When Fe4CoNi7 (P-1) is calculated with r2SCAN+SOC, the μ$_{orb}$ of Co (spins ∥ [0.43 1 0.37]) is 0.078 μ_B and the μ$_{orb}$ of Co (spins ∥ [1 −0.10 −0.38]) is 0.074 μ_B.
We ran r2SCAN+SOC on Nb2CrPt9 (P4/mmm) and found that its Nb orbital magnetic moment (spin quantization axis along c) is -0.007 μ_B, its orbital magnetic moment of niobium with spins along the a axis is -0.010 μ_B and its orbital magnetic moment of chromium with spins along the a axis is 0.043 μ_B.
When NiFe$_2$Si (#139) is calculated with r2SCAN+SOC, the Fe orbital magnetic moment (spin quantization axis along c) is 0.044 μ_B and the orbital magnetic moment of iron with spins along the a axis is 0.042 μ_B.
We ran r2SCAN+SOC on CoFeTi$_2$ (#123) and found that its Ti orbital magnetic moment (spin quantization axis along c) is -0.015 μ_B, its Fe orbital magnetic moment (spin quantization axis along c) is 0.024 μ_B, its orbital magnetic moment of titanium with spins along the a axis is -0.015 μ_B and its orbital magnetic moment of iron with spins along the a axis is 0.024 μ_B.
We ran r2SCAN+SOC on SnPd$_8$Mn$_2$ (#12) and found that its Mn orbital moment for magnetization along the b axis is 0.017 μ_B and its μ$_{orb}$ of Mn (spins ∥ [0.01 0 1]) is 0.017 μ_B.
We ran r2SCAN+SOC on rhombohedral chromium(III) chloride and found that its Cr orbital magnetic moment (spin quantization axis along c) is -0.015 μ_B.
When Fe$_5$WTi$_6$ (#71) is calculated with r2SCAN+SOC, the orbital magnetic moment of tungsten with spins along the a axis is -0.002 μ_B and the W orbital magnetic moment (spin quantization axis along c) is -0.005 μ_B.
We ran r2SCAN+SOC on Ni5Pt (Cm) and found that its μ$_{orb}$ of Pt (spins ∥ [1 0 0.59]) is 0.082 μ_B and its μ$_{orb}$ of Pt (spins ∥ [−0.07 0 1]) is 0.090 μ_B.
We ran r2SCAN+SOC on Fe$_2$Cr$_3$V$_4$ (#164) and found that its Fe orbital magnetic moment (spin quantization axis along c) is 0.041 μ_B and its orbital magnetic moment of iron with spins along the a axis is 0.040 μ_B.
We ran r2SCAN+SOC on PtPdNiMn (#47) and found that its Mn orbital moment for magnetization along the b axis is 0.011 μ_B, its Ni orbital moment for magnetization along the b axis is 0.016 μ_B, its Pd orbital moment for magnetization along the b axis is 0.017 μ_B, its Pt orbital moment for magnetization along the b axis is 0.075 μ_B and its orbital magnetic moment of manganese with spins along the a axis is 0.016 μ_B.
We ran r2SCAN+SOC on MoV$_2$SiO$_6$ (#1) and found that its μ$_{orb}$ of Mo (spins ∥ [1 −0.70 0.03]) is -0.048 μ_B and its μ$_{orb}$ of Mo (spins ∥ [0.76 1 −0.41]) is -0.045 μ_B.
We ran r2SCAN+SOC on Zn$_3$AuCo$_2$ (#65) and found that its orbital magnetic moment of gold with spins along the a axis is 0.003 μ_B.
We ran r2SCAN+SOC on In$_2$CrTi$_3$C$_2$ (#156) and found that its Cr orbital magnetic moment (spin quantization axis along c) is -0.012 μ_B and its orbital magnetic moment of chromium with spins along the a axis is -0.016 μ_B.
We ran r2SCAN+SOC on MnIrZn2 (P4/mmm) and found that its Mn orbital moment for magnetization along the b axis is 0.036 μ_B and its Mn orbital magnetic moment (spin quantization axis along c) is 0.052 μ_B.
We ran r2SCAN+SOC on Ag3Cd2RuO6 (C2/m) and found that its μ$_{orb}$ of Ru (spins ∥ [1 0 0.31]) is -0.005 μ_B and its Ru orbital moment for magnetization along the b axis is -0.006 μ_B.
We ran r2SCAN+SOC on FeYBa$_2$O$_6$ (#225) and found that its Fe orbital magnetic moment (spin quantization axis along c) is 0.004 μ_B, its O orbital magnetic moment (spin quantization axis along c) is 0.002 μ_B, its orbital magnetic moment of iron with spins along the a axis is 0.004 μ_B and its orbital magnetic moment of oxygen with spins along the a axis is 0.002 μ_B.
When Pd$_6$NiMo$_2$ (#69) is calculated with r2SCAN+SOC, the Mo orbital magnetic moment (spin quantization axis along c) is 0.002 μ_B and the Mo orbital moment for magnetization along the b axis is 0.004 μ_B.
We ran r2SCAN+SOC on Mn$_2$MgNa$_2$O$_6$ (#12) and found that its μ$_{orb}$ of Mn (spins ∥ [0.32 0 1]) is -0.014 μ_B and its Mn orbital moment for magnetization along the b axis is -0.012 μ_B.
When Ir$_4$Co$_5$ (#139) is calculated with r2SCAN+SOC, the Ir orbital magnetic moment (spin quantization axis along c) is 0.071 μ_B and the orbital magnetic moment of iridium with spins along the a axis is 0.057 μ_B.
We ran r2SCAN+SOC on Ir$_2$Rh$_5$Co (#139) and found that its μ$_{orb}$ of Co (spins ∥ [0 1 −0.01]) is 0.071 μ_B and its μ$_{orb}$ of Ir (spins ∥ [0 1 −0.01]) is 0.011 μ_B.
When RhCr$_2$N (#160) is calculated with r2SCAN+SOC, the μ$_{orb}$ of Rh (spins ∥ [1 0.50 0.06]) is 0.003 μ_B.
When NiPt2 (I4/mmm) is calculated with r2SCAN+SOC, the Ni orbital magnetic moment (spin quantization axis along c) is 0.025 μ_B, the Pt orbital magnetic moment (spin quantization axis along c) is 0.081 μ_B, the orbital magnetic moment of nickel with spins along the a axis is 0.010 μ_B and the orbital magnetic moment of platinum with spins along the a axis is 0.091 μ_B.
We ran r2SCAN+SOC on CrZnY$_2$O$_6$ (#2) and found that its μ$_{orb}$ of Cr (spins ∥ [0.83 0.63 1]) is -0.039 μ_B and its μ$_{orb}$ of Cr (spins ∥ [1 −0.17 0]) is -0.037 μ_B.
We ran r2SCAN+SOC on IrNi$_3$ (#139) and found that its Ir orbital magnetic moment (spin quantization axis along c) is 0.096 μ_B and its orbital magnetic moment of iridium with spins along the a axis is 0.109 μ_B.